{"formula": "amorphous gallium zinc oxide with an atomic Ga:Zn ratio of 1:2", "case": "Zn atom (bonded to 4 O; 3.35 Å from the defect) at an O vacancy holding one H (charge -1; as H on metal; the missing O was bonded to 1 Ga and 2 Zn; nearest metals Zn at 1.4 Å, Ga at 1.6 Å, Zn at 2.3 Å, Zn at 3.2 Å and Zn at 3.3 Å)", "xc": "DFT-r2SCAN", "remark": "such values missed their lab check; a learned potential made the glass; metals trap two of the electrons, and in HSE06 such forms are almost never as stable as charge +1", "⁶⁷Zn quadrupolar coupling constant C_Q [MHz]": 31.8, "quadrupolar asymmetry parameter ηQ": 0.64}
{"formula": "amorphous indium zinc oxide with an atomic In:Zn ratio of 1:5", "case": "Zn atom (bonded to 4 O at 1.96 to 2.01 Å), defect-free, quenched sample 5", "xc": "DFT-r2SCAN", "remark": "such values missed their lab check; a learned potential made the glass; the sign means little, as η is near 1", "⁶⁷Zn quadrupolar coupling constant C_Q [MHz]": -11.7, "quadrupolar asymmetry parameter ηQ": 0.93}
{"formula": "amorphous gallium zinc oxide with an atomic Ga:Zn ratio of 1:5", "case": "Zn atom (bonded to 4 O; 3.90 Å from the defect) at an O vacancy holding one H (charge +1; as H on metal; the missing O was bonded to 1 Ga and 3 Zn; nearest metals Zn at 1.9 Å, Ga at 2.0 Å, Zn at 2.0 Å, Zn at 2.4 Å and Zn at 3.1 Å)", "xc": "HSE06 on r2SCAN geometries", "remark": "such values missed their lab check; a learned potential made the glass", "⁶⁷Zn quadrupolar coupling constant C_Q [MHz]": 21.7}
{"formula": "amorphous In-Zn oxide (In:Zn = 1:2)", "case": "Zn atom (bonded to 4 O; 2.37 Å from the defect) at interstitial H (charge -1; as a hydroxyl; nearest metals Zn at 2.4 Å, In at 2.5 Å, Zn at 2.6 Å, In at 2.7 Å and Zn at 2.7 Å)", "xc": "DFT-r2SCAN", "remark": "such values missed their lab check; a learned potential made the glass; it may ionize in a larger cell; metals trap two of the electrons, and in HSE06 such forms are almost never as stable as charge +1", "⁶⁷Zn quadrupolar coupling constant C_Q [MHz]": -12.1, "quadrupolar asymmetry parameter ηQ": 0.50}
{"formula": "amorphous Ga-Zn oxide (Ga:Zn = 1:1)", "case": "Zn atom (bonded to 4 O; 3.76 Å from the defect) at an O vacancy (charge 0; the missing O was bonded to 3 Ga; nearest metals Ga at 1.5 Å, Ga at 1.9 Å, Ga at 2.1 Å, Zn at 3.2 Å and Zn at 3.6 Å)", "xc": "DFT-r2SCAN", "remark": "such values missed their lab check; a learned potential made the glass; includes a lasting rearrangement of the glass", "⁶⁷Zn quadrupolar coupling constant C_Q [MHz]": -21.1, "quadrupolar asymmetry parameter ηQ": 0.13}